Q: What does HSE06@PBE give for an isolated sheet of tungsten trisulfide [P4/ncc] (1 monolayer)?
A: The theoretical band gap is 1.63 eV.

Task: estimate the DFT (PBE) result for CoNiGeSi [P21].
Answer: volume 11.9 Å³ per atom

Task: estimate the DFT (PBEsol) result for rock-salt CaO [Fm-3m].
Answer: highest zone-centre vibration of the computed cell 385.8 cm⁻¹

Q: What does DFT (PBEsol) give for the (001) surface of MnP-type NiSi [Pnma] (8.3 Å film)?
A: The surface energy is 2.14 J/m².

Task: estimate the r2SCAN meta-GGA result for Ti2HfCN2 [Imm2].
Answer: density of states within about 0.2 eV of the Fermi level 0.359 states/eV per atom

Task: estimate the r2SCAN meta-GGA result for Sc4InN5 [I4/mmm].
Answer: hole mass (harmonic mean over directions) 0.386 m_e

Task: estimate the DFT (PBEsol) result for a neutral In vacancy (V_In) (site 2 of 5) in Lu2LaIn5Ga4 [Pmm2] (supercell of 24 atoms).
Answer: mean outward shift of the defect site's first shell of neighbours -0.096 Å and largest shift of a host atom 0.534 Å

Task: estimate the DFT-LDA result for the (11-20) surface of TiWC2 [R-3m] (9.1 Å film).
Answer: surface energy 3.53 J/m²

Task: estimate the MACE-MPA-0+D3(BJ) (machine-learned potential) result for a neutral Al vacancy (V_Al) (site 3 of 3) in Al3BAs4 [R3m] (relative to the pure elements, supercell of 32 atoms).
Answer: formation energy 2.97 eV

Q: What does r2SCAN meta-GGA give for P substituting for Sn (P_Sn) in SnGe3 [P3m1] (with 25% phosphorus)?
A: The lattice constant a is 4.112 Å, the lattice constant c is 6.799 Å, the mean distance from the doped site to its 4 nearest neighbours is 2.449 Å and the change in volume per atom is -3.471 %.

Q: What does r2SCAN meta-GGA give for Na2BiNbO6 [Fm-3m]?
A: The formation energy is -1.96 eV per atom.

Task: estimate the HSEsol result for an isolated sheet of MoSeTe [P63mc] (2 layers thick).
Answer: theoretical band gap 1.18 eV

Q: What does DFT (PBE) give for AuAg [R-3m]?
A: The volume is 17.8 Å³ per atom.

Q: What does PBE+D3(BJ) give for a sheet of 2H-WSSe [P63mc] (1 layer) (remark: doubtful)?
A: The electron effective mass is 0.64 electron masses.

Task: estimate the DFT (PBEsol) result for TiMo2RuN2 [Imm2].
Answer: theoretical band gap 0.00 eV

Q: What does r2SCAN meta-GGA give for copper chromium disulfide(11-20) surface [R3m] (5.2 Å thick)?
A: The largest spin moment on one atom is 3.319 μB.

Task: estimate the DFT-LDA result for VCoCu(100) surface [I4mm] (4.5 Å thick).
Answer: density of states within about 0.2 eV of the Fermi level 1.391 states/eV per atom, spin polarisation near the Fermi level -24.97 % and largest spin moment on one atom 1.088 μB

Task: estimate the DFT (PBEsol) result for a sheet of ReSTe [R3m] (2 layers).
Answer: density of states within about 0.2 eV of the Fermi level 0.799 states/eV per atom

Task: estimate the DFT (PBEsol) result for orthorhombic perovskite sodium magnesium fluoride.
Answer: theoretical band gap 6.82 eV

Task: estimate the DFT (PBEsol) result for a neutral Zr vacancy in ZrTi2N3 [P-3m1] (24-atom cell).
Answer: mean outward shift of the defect site's first shell of neighbours 0.041 Å and largest shift of a host atom 0.086 Å

Task: estimate the r2SCAN meta-GGA result for Bi substituting for V in TiVO4 [P-421m] (1 in 4).
Answer: lattice constant a 4.658 Å, lattice constant c 6.010 Å, mean distance from the doped site to its 6 nearest neighbours 2.246 Å and change in volume per atom 7.385 %

Q: What does DFT-LDA give for chromium monosilicide(11-20) surface [P63/mmc] (4.2 Å thick)?
A: The largest spin moment on one atom is 2.304 μB.

Task: estimate the LAK result for As substituting for Sb (As_Sb) in Ga3SbS4 [I4/mmm] (1/4 substitution).
Answer: density of states within about 0.4 eV of the Fermi level 0.341 states/eV per atom

Q: What does DFT (PBE) give for TiGe3O8 [Imm2] (remark: doubtful: it includes the strain energy of another functional's geometry)?
A: The energy of mixing from TiO2 and GeO2 in the I4/mmm structure is 53.32 meV/atom.